First-principles data

With SevenNet-0 (machine-learned potential), we obtain for Pt2Fe3Si2 (#12) a bulk modulus B of 200 GPa.
With r2SCAN, we obtain for the AgCu2AuSn2 (010) surface (#63) (12.6 Å thick layer) an average nearest-neighbour interatomic distance of 2.685 Å, a vertical distance between the film's topmost and bottommost nuclei of 10.20 Å and a minimum distance between any two atoms of 2.602 Å.
Calculations on a neutral Co vacancy (V_Co) in TaCo2Al5 (#139) (simulation box of 40 atoms) with r²SCAN+rVV10 yield a N(E) within ~0.4 eV of E_F of 0.280 states/eV per atom.
With MACE-MPA-0 (machine-learned potential), we obtain for Pb4SnSe2STe2 (Amm2) a maximum phonon frequency at Γ (simulation cell) of 221.1 cm-1.
With PBEsol, we obtain for BeZnSiGeAs4 (I-4) a ρ of 4.796 g/cm^3, an average nearest-neighbour interatomic distance of 2.321 Å, a lattice parameter a of 5.483 Å, a unit-cell edge length c of 10.93 Å, a mean separation ⟨d⟩ between germanium and its 4 closest neighbors of 2.431 Å and a mean separation ⟨d⟩ between silicon and its 4 closest neighbors of 2.382 Å.
Calculations on Bi substituting for Sn (next to 4 S and 2 Se) in Pb4Sn2S3Se3 (Pmm2) (1 in 4) with HSE06 yield a calculated gap between the highest occupied and lowest unoccupied levels of 0.000 eV.
With r2SCAN, we obtain for CaPtPb2O6 (Cmmm) a lattice parameter a of 7.566 Å, a lattice parameter b of 10.69 Å and a unit-cell edge length c of 3.490 Å.
With SevenNet-0+D3(BJ) (machine-learned potential), we obtain for Br incorporated on the F sublattice (Br_F) (3-fold site) in KCd2F5 (#71) (substituted fraction x = 1/20) a ΔE_sub of 2.29 eV.
Calculations on InAl2P3 (Cc) with r2SCAN yield a mean atomic volume of 22.0 Å^3/atom.
Calculations on Te incorporated on the In sublattice (Te_In) in indium orthovanadate-V (substituted fraction x = 1/4) with r2SCAN yield a calculated maximum gap around the Fermi energy of 1.170 eV and a calculated gap between the highest occupied and lowest unoccupied levels of 0.438 eV.
Calculations on the MgNbRuAl (110) surface (#216) (13.3 Å thick layer) with r2SCAN yield a γ_surf of 2.03 J m⁻².
With optB86b-vdW, we obtain for Co3Ag2PdSb6 (#148) a N(E) within ~0.4 eV of E_F of 0.657 states/eV per atom.
Calculations on Sb incorporated on the Al sublattice (Sb_Al) in B2 IrAl (#221) (substituted fraction x = 1/16) with r2SCAN yield a N(E) within ~0.4 eV of E_F of 0.525 states/eV per atom.
Calculations on Ta3MoAs4P4 (#8) with v2-sregTM yield a N(E) within ~0.4 eV of E_F of 0.298 states/eV per atom.
Calculations on a neutral Sc vacancy (V_Sc) in Sc2GeTe (#166) (simulation box of 28 atoms) with PBEsol yield a N(E) within ~0.4 eV of E_F of 0.387 states/eV per atom.
With HSE06, we obtain for F incorporated on the O sublattice (F_O) (2-fold site) in Ba5V5O14 (#164) (substituted fraction x = 1/14) (remark: doubtful) a M_tot per cell of 2 Bohr magnetons and a largest local magnetic moment (spin contribution) of 2.268 Bohr magnetons.